Simulation summary

According to PET-MAD-S 1.6 (machine-learned potential), Nb4Pd3 in P6/mmm has a shear modulus (Hill average) of 83.00 GPa, a Young's modulus (Hill average) of 217.4 GPa, an elastic constant C11 of 329.7 GPa, an elastic constant C12 of 162.1 GPa, an elastic constant C13 of 110.5 GPa and an elastic constant C33 of 300.5 GPa. At the EAM (force field) level, TiPd2Ag4 in C2/m, no. 12 (uniaxial [010] strain of +0.5%) (remark: doubtful: it relaxed to a cell whose proportions differ from the given one's by over 8%) shows a volume of 16.5 Å³/atom.